harmonic transition-state theory on rev-vdW-DF2 predicts that the reaction Ru(dmbd)(CO)3* → Ru(CH3C(CH)C(CH2)CH3)(CO)3* + H* on Ru(0001) precovered with 7.5 H per nm² (1.59 nm² cell, dmbd: 2,3-dimethylbutadiene) (remark: this method missed its lab check on clean surfaces' barriers; a ligand is bound by another atom than usual; DFT didn't follow the whole path; may be too fast, as any rise to the separated fragments isn't counted) has a log10 k_fwd (s⁻¹) at 200 °C of 10.7, a log10 k_fwd (s⁻¹) at 300 °C of 11.2 and a log10 k_fwd (s⁻¹) at 400 °C of 11.6.
harmonic transition-state theory on RPBE//rev-vdW-DF2 gives the reaction MoHOCl2* → MoOCl2* + H* on Mo(110) (remark: a pose with a barely broken bond is lower; only an estimate, as no saddle converged) a log10 k_fwd (s⁻¹) at 200 °C of 12.8, a log10 k_fwd (s⁻¹) at 300 °C of 12.9 and a log10 k_fwd (s⁻¹) at 400 °C of 13.0.